Within r²SCAN+rVV10, the reaction Ge* + NbF5(g) → [1 Nb in Ge's place, with 1 F adsorbed]* + GeF4(g) at a top Ge atom (originally bonded to 5 O) on bare r-GeO₂(110) (r = rutile) (surface area of 1.43 nm² per cell) (remark: not checked against measurements; sensitive to the slab's thickness) is found to have a reaction energy of the conversion of -0.27 eV. The reaction Si* + 2 Al(C2H5)3(g) → [2 Al in Si's place, with 2 C2H5 adsorbed]* + Si(C2H5)4(g) at a top Si atom (originally bonded to 4 O) on amorphous SiO2 with 1.4 free OH per nm² (1.45 nm² cell) was studied in HSE06-D3(BJ)//r²SCAN+rVV10 (remark: not checked against measurements; a state may be metastable; another Si also takes a fifth neighbour, which the equation doesn't show; one patch of a glass that a learned potential made; the site is in a strained three-membered ring; the surface is metastable, as it has a lower form), where its reaction energy of the conversion equals -5.50 eV. The reaction Cu* + ZrCl4(g) → [1 Zr in Cu's place, with 2 Cl adsorbed]* + CuCl2(g) at a top Cu atom (originally bonded to 3 O) on bare CuO(111) (1.39 nm² cell) was studied in rev-vdW-DF2//r²SCAN+rVV10 (remark: not checked against measurements; a lower magnetic state may exist; its electronic state is in doubt; r2SCAN+rVV10 distorts this crystal's cell), where its reaction energy of the conversion equals -0.85 eV. Within r²SCAN+rVV10, the reaction Y* + 2 Zn(CH3)2(g) → [2 Zn in Y's place, with 1 CH3 adsorbed]* + Y(CH3)3(g) at a top Y atom (originally bonded to 5 O) on bare bixbyite Y2O3(111) (1.94 nm² cell) (remark: not checked against measurements) is found to have a reaction energy of the conversion of 4.68 eV.